Simulation summary

| formula | system | method | remark | result |
|---|---|---|---|---|
| substitutional H_O defect at the (010) 180° domain wall of Pca2_1 HfO2 | with the tetragonal pattern kept and the polar layers in register, charge +1, defect at (0.25, 0.25, 0.25) of the non-polar parent's cell, 4-fold O site, one defect per 53 Å² of wall, wall moving with oxygen staying in its cation tetrahedron | LDA on r2SCAN+rVV10 geometries | not checked against measurements; uncorrected for its images' field, which can attract the wall; may be far too low, as this method favours a form midway through the step | barrier for the wall to step through the defect (easier direction) 0.066 eV; barrier for the wall to step through the defect (harder direction) 0.428 eV |
| substitutional Zr_Hf defect at the (010) 180° domain wall of Pca2_1 HfO2 | with the tetragonal pattern kept and the polar layers in register, at -1% biaxial strain across the polar axis, charge 0, defect at (0, 0, 0) of the non-polar parent's cell, one defect per 53 Å² of wall, wall moving with oxygen staying in its cation tetrahedron | LDA on r2SCAN+rVV10 geometries | not checked against measurements; may be far too low, as this method favours a form midway through the step | barrier for the wall to step through the defect (easier direction) 0.092 eV; barrier for the wall to step through the defect (harder direction) 0.132 eV; barrier for the same area of wall without the defect 0.128 eV |
| Zr in place of Al at the 180° domain wall on (21-30) in wurtzite AlN | an IDB* with a kink every 2½ cells, whose step moves those kinks, charge +1, one defect per 123 Å² of wall | r2SCAN on r2SCAN+rVV10 geometries | not checked against measurements; uncorrected for its images' field, which can attract the wall | barrier for the wall to step through the defect (easier direction) 1.012 eV; barrier for the wall to step through the defect (harder direction) 1.021 eV; highest overall climb for the wall to pass the defect (easier direction) 1.576 eV; highest overall climb for the wall to pass the defect (harder direction) 1.576 eV |
| Ti substituting for Ga at the 180° domain wall on (21-30) in wurtzite GaN | an IDB* with a kink every 2½ cells, whose step moves those kinks, charge +1, one defect per 87 Å² of wall | r2SCAN+rVV10 | not checked against measurements; uncorrected for its images' field, which can attract the wall | barrier for the wall to step through the defect (easier direction) 0.882 eV; barrier for the wall to step through the defect (harder direction) 0.884 eV; highest overall climb for the wall to pass the defect (easier direction) 1.325 eV; highest overall climb for the wall to pass the defect (harder direction) 1.325 eV |
| Na substituting for Zn at the 180° domain wall on (21-30) in wurtzite ZnO | an IDB* with a kink every 2½ cells, whose step moves those kinks, charge -1, one defect per 89 Å² of wall | LDA on r2SCAN+rVV10 geometries | not checked against measurements; uncorrected for its images' field, which can attract the wall | barrier for the wall to step through the defect (easier direction) 0.423 eV; barrier for the wall to step through the defect (harder direction) 0.426 eV; highest overall climb for the wall to pass the defect (easier direction) 0.646 eV; highest overall climb for the wall to pass the defect (harder direction) 0.692 eV |